When Zr3NbTi4Si8 in Pmm2 (+2.4% biaxial strain in the (010) plane, other dimensions held) is calculated with PET-MAD-S 1.6 (machine-learned potential), the E_strain is 14.46 meV/atom and the average in-plane stress (σxx + σyy)/2 (tensile > 0) is 5.298 GPa.